Simulation summary

crystal; symmetry; system; method; remark; result
amorphous InGaZnO4; -; "In atom (bonded to 6 O; 3.48 Å from the defect) at interstitial H (charge +1; as a hydroxyl; nearest metals In at 2.4 Å, Zn at 2.5 Å, Zn at 2.6 Å, In at 2.6 Å and Ga at 2.7 Å)"; LAK on r2SCAN geometries; "such values missed their lab check, which had only other elements; a learned potential made the glass"; indium-115 quadrupolar coupling C_Q 193 MHz
alpha-quartz SiO2; P3221; Zr on Si's site next to a vacancy of Si, charge -1, spin 1/2, about C1 symmetry, nucleus: O with 1 O at 1.32 Å and 1 Zr at 2.42 Å, part of the defect and with the most spin; PBEsol on HSE06 geometries; -; "isotropic part of the ¹⁷O hyperfine tensor -23.3 MHz; ¹⁷O anisotropic hfi parameter (A∥ − a)/2 -100 MHz; quadrupolar coupling constant χ of oxygen-17 16.5 MHz; atomic spin population (Voronoi partitioning) 0.592 electrons"